First-principles data

HSE06-D3(BJ)//r²SCAN+rVV10 run on Si(100)-p(2×2), bare, with buckled dimers, reaction SiH2I2 → SiH2I* + I* (dissociative adsorption), 1.18 nm² cell (remark: not checked against measurements) finished: E_ads before reaction (negative = bound) = -1.12 eV, ΔE_rxn (separated reactants → product) = -3.34 eV
rev-vdW-DF2//r²SCAN+rVV10 run on α-cristobalite SiO2(101) with 4.9 single silanols per nm², reaction O-Si(OEt)3* + O3 → O-Si(OEt)2(OCHMe-OOOH)* (oxidant's insertion; following O-H* + Si(OEt)4 → O-Si(OEt)3* + EtOH; the grafted Si is bonded to one O of the surface), 1.63 nm² cell (remark: not checked against measurements) finished: reactant adsorption energy (negative if bound) = -0.28 eV, ΔE_rxn from the separated reactants to the product = -2.25 eV
HSE06-D3(BJ)//r²SCAN+rVV10 run on LiF(100), ligand transfer F* + Htfac → tfac* + HF (tfac = trifluoroacetylacetonate), which hands tfac to a top Li atom (originally bonded to 5 F), 1.18 nm² cell (remark: not checked against measurements) finished: reactant adsorption energy before reaction (negative means binding) = -0.78 eV, ΔE_rxn (separated reactants → adsorbed products, before desorption) = 0.95 eV
HSE06-D3(BJ)//r²SCAN+rVV10 with a ωB97M-V cluster correction run on NH2/NH-terminated β-Si3N4(0001) (6.0 NH2/nm², 6.0 NH/nm²), etch step (*N)2(*NH)Si(CF3) + HF(g) → (*N)2(*NH)SiF + CHF3(g) (HF replacing CF3), 1.50 nm² cell (remark: not checked against measurements) finished: E_ads of the reactant (negative if bound) = -0.55 eV, energy of the separated products relative to the separated reactants = -1.78 eV, ΔE (separated reactants → adsorbed products) = -2.07 eV, desorption energy of the gas-phase product = 0.29 eV
r²SCAN+rVV10 run on (11-20) face of GaN, otherwise bare, reaction N2H4(g) + H* → N2H3* + H2(g) (exchange with a surface group; the molecule's H atom bonds to the surface group's H atom, and the rest of the molecule stays on the surface) at a surface Ga atom, 1.14 nm² cell (remark: not checked against measurements) finished: E_ads before reaction (negative = bound) = -2.06 eV, energy of the separated products relative to the separated reactants = -0.75 eV, energy of the adsorbed products relative to the separated reactants, prior to desorption = -0.93 eV, desorption energy of the gas-phase product = 0.18 eV
rev-vdW-DF2//r²SCAN+rVV10 run on unpassivated Ge(111)-2×2 surface with germanium adatoms, reaction Si3H8(g) → Si2H5* + SiH3* (dissociative adsorption; Si2H5 goes to the Ge rest atom and SiH3 to the Ge adatom) at an adatom and the nearest rest atom (bare Ge and bare Ge), 1.66 nm² cell (remark: not checked against measurements) finished: reactant adsorption energy (negative if bound) = -0.46 eV, ΔE_rxn from the separated reactants to the product = -1.10 eV
rev-vdW-DF2//r²SCAN+rVV10 run on bare α-Al2O3(0001), reaction SiH2(NHtBu)2 → SiH2(NHtBu)* + NHtBu* (dissociative adsorption), 1.37 nm² cell (remark: not checked against measurements; includes a rearrangement of the surface; that state lies past the path's highest saddle) finished: E_ads before reaction (negative = bound) = -3.04 eV
RPBE//r²SCAN+rVV10 run on InAs(001)-β2(2×4), clean, reaction Zn(C2H5)2(g) → ZnC2H5* + C2H5* (dissociative adsorption) at the two atoms of one dimer (bare As and bare As), the dimer is a top one, 2.96 nm² cell (remark: not checked against measurements) finished: reactant adsorption energy (negative if bound) = 0.34 eV, ΔE_rxn from the separated reactants to the product = -0.23 eV
HSE06-D3(BJ)//r²SCAN+rVV10 with a CCSD(T) cluster correction run on (0001) face of 4H-SiC with one hydrogen atom bonded to every surface silicon atom, etch step (*C)3Si• + HCl(g) → (*C)3SiCl + H(g) (the dangling bond taking Cl from HCl), 0.98 nm² cell (remark: not checked against measurements; on the hexagonally stacked one of this polytype's two terraces) finished: E_ads of the reactant (negative if bound) = -0.13 eV, energy of the separated products relative to the separated reactants = -0.42 eV, ΔE (separated reactants → adsorbed products) = -0.43 eV, desorption energy of the gas-phase product = 0.00 eV
ωB97M-V//r²SCAN+rVV10 run on clean GaAs(110) surface, reaction Si2H6(g) → SiH3* + SiH3* (dissociative adsorption; SiH3 goes to the Ga atom and SiH3 to the As atom) at two top atoms that face each other across a trough (bare Ga and bare As), 1.35 nm² cell (remark: not checked against measurements) finished: reactant adsorption energy (negative if bound) = -0.68 eV, ΔE_rxn from the separated reactants to the product = -0.45 eV
rev-vdW-DF2//r²SCAN+rVV10 run on clean Si(001)-(2×1), reaction SnH4(g) → SnH3* + H* (dissociative adsorption) at neighbouring atoms of two dimers in one row (bare Ge and bare Ge), 2.36 nm² cell (remark: not checked against measurements) finished: reactant adsorption energy (negative if bound) = -0.65 eV
RPBE//r²SCAN+rVV10 run on fluorinated β-Ga2O3(010) with 11.6 F/nm², ligand transfer F* + SiCl2(CH3)2 → Cl* + SiFCl(CH3)2, which hands Cl to a top Ga atom (originally bonded to 3 F and 2 O), 1.37 nm² cell (remark: not checked against measurements; the surface is metastable, as it has a lower form) finished: reactant adsorption energy before reaction (negative means binding) = 0.28 eV, ΔE_rxn (separated reactants → adsorbed products, before desorption) = 0.04 eV